Calculated properties

[BEEF-vdW] Ca3Zn9InGa2 [Fmm2] (remark: doubtful: it includes the strain energy of another functional's geometry): mixing enthalpy with respect to I4mm CaZn3Ga and I4mm CaZn3In = 0.891 meV per atom